crystal, symmetry, system, functional, work function [eV]
AlMn, -, "(100) film, about 8 Å thick (on the ordered crystal's own axes)", MS-PBEl, 4.60
RhIr5 (110), Amm2, 3.5 Å film, BLYP, 4.26